According to PET-OMAD-S (machine-learned potential), CaAl2Ge2 in P-3m1 (+0.8% strain applied along the [0001] axis) has an elastic strain energy of 0.362 meV per atom and a σ_uniaxial (tensile > 0) of 0.677 GPa.

According to LDA, Fe2CoNi in Pmmm (+1% uniaxial strain along [010], other dimensions held) (remark: doubtful) has an elastic strain energy of 1.198 meV per atom and a σ_uniaxial (tensile > 0) of 3.662 GPa.

According to PBE, ordered Ga0.5Al0.5N in P3m1 (+2% biaxial strain parallel to (0001)) has an elastic strain energy of 11.20 meV per atom and a mean in-plane stress (negative in compression) of 7.872 GPa.

At the PBEsol level, TaSbV2O10 in P4 (+1.6% biaxial (001) strain at constant perpendicular cell length) shows an elastic strain energy of 1.935 meV per atom and a mean in-plane stress (negative in compression) of 2.068 GPa.

At the PBE+D3 level, cinnabar-type HgTe (+2.25% biaxial (0001) strain at constant perpendicular cell length) shows an elastic strain energy of 8.305 meV per atom and a mean in-plane stress (negative in compression) of 1.751 GPa.

According to WC, B2 LuAu (+3% biaxial (001) strain at constant perpendicular cell length) (remark: doubtful) has an elastic strain energy of 19.71 meV per atom.

At the PET-MAD-S 1.6 (machine-learned potential) level, Hg2AsI in R3m (-1.6% biaxial strain parallel to (0001)) shows an elastic strain energy of 4.614 meV per atom and a mean in-plane stress (negative in compression) of -1.365 GPa.

At the PET-OMAD-S+D3(BJ) (machine-learned potential) level, epsilon-InSe in P-6m2 (+1.5% biaxial strain parallel to (0001)) shows an elastic strain energy of 3.231 meV per atom and a mean in-plane stress (negative in compression) of 1.187 GPa.

At the PET-OMat-S (machine-learned potential) level, Ag3Cu2NiSn2 in Pm (-2.25% biaxial strain parallel to (001)) shows an elastic strain energy of 5.614 meV per atom and a mean in-plane stress (negative in compression) of -2.322 GPa.

At the MACE-MPA-0 (machine-learned potential) level, cubic perovskite CsMgF3 (-3% strain applied along the [111] axis) shows an elastic strain energy of 4.918 meV per atom and a σ_uniaxial (tensile > 0) of -3.483 GPa.

According to PET-MAD-S 1.6 (machine-learned potential), Ti2TaNbRu4 in P4/mmm (+2.4% biaxial (001) strain at constant perpendicular cell length) has an elastic strain energy of 20.28 meV per atom and a mean in-plane stress (negative in compression) of 8.661 GPa.

At the LDA level, a nanosheet of SnS (-1.5% in-plane biaxial strain) shows an elastic strain energy of 2.264 meV per atom and an average in-plane stress σ_2D (+ tensile, − compressive) of -0.584 N/m.